ordered In0.375Al0.625N (Cm, No. 8), Pb at the Al position (site 4 of 5), site fraction 1/10; DFT (r2SCAN) (remark: doubtful: the moment doesn't fit the electron count, so bands are partly filled on this k-mesh); net spin moment of the cell 0.889 μB; largest spin moment on one atom 0.214 μB
TiS2I2, Cl at the S position (site 1 of 2) in a sheet, site fraction 1/12; HSE12; net spin moment of the cell 1 μB
MgZrSi2O7 (C2), neutral Cu interstitial, 33-atom cell; WC; net spin moment of the cell 0.935 μB; largest spin moment on one atom 0.480 μB
Ba2YInSe5 (P21), As substituting for Se (next to 1 Y), 1 in 20; r2SCAN+D3(BJ)-ATM; net spin moment of the cell 1 μB; largest spin moment on one atom 0.485 μB